Calculated properties

Within r2SCAN, Cu1 Pd1 Sc1 Si2 in I-4m2 is found to have a density of states at the Fermi level of 0.31 per eV per atom. Ca1 O6 Pt1 Sr2 in P21/c was studied in r2SCAN, where its density of states at the Fermi level equals 0.38 per eV per atom. Ca1 Sb2 in P21/m was studied in r2SCAN+rVV10, where its density of states at the Fermi level equals 0.20 per eV per atom. Within r2SCAN, Ba2 Mg3 Sc1 Sn4 in P-4m2 is found to have a density of states at the Fermi level of 0.29 per eV per atom. Cu3 Mn1 Zn4 in Pmma was studied in r2SCAN, where its density of states at the Fermi level equals 0.29 per eV per atom. Ti3V2Mo3 in Immm was studied in r2SCAN, where its density of states at the Fermi level equals 1.31 per eV per atom. CaMgAg2Sb2 in Pm was studied in r2SCAN, where its density of states at the Fermi level equals 0.035 per eV per atom. Within r2SCAN, Al2 Ga2 Mg1 in C2/c is found to have a density of states at the Fermi level of 0.35 per eV per atom. Ca1 Cr6 Ge6 in Amm2 was studied in r2SCAN, where its density of states at the Fermi level equals 0.27 per eV per atom. Within r2SCAN, Pd1 S2 V1 in R3m is found to have a density of states at the Fermi level of 0.50 per eV per atom. Within r2SCAN, As1 C2 S3 Y6 in C2/m is found to have a density of states at the Fermi level of 0.17 per eV per atom. Within r2SCAN, Fe4 V3 W1 Zr4 in Amm2 is found to have a density of states at the Fermi level of 0.71 per eV per atom.